Calculated properties

Compound & Case & Theory & Remark & Harmonic frequency [1/cm] \\
\hline
clean Si(001)-2×1 & band of the Si-Si stretch of SiH3 bonded to Si (one mode per cell) at the reacting site after the step Si2H6(g) → Si2H5* + H* (at the two atoms of one dimer (bare Si and bare C)), 2.4 nm² cell & PBEsol & the product may have lower forms & 394 \\
amorphous SiO2 with 4.1 OH per nm² & band of the bend of OH bonded to Si (mixed with the Si-O stretch of OH bonded to Si; motion of the slab's own bonds; one mode per cell) at the reacting site before the step O-H* + SiMe3(OEt) → O-SiMe3* + EtOH, 1.5 nm² cell & r²SCAN+rVV10 & such values missed their lab check in r2SCAN+rVV10; one small patch, and a learned potential made the glass; less sure, as it couples to atoms that were held & 868 \\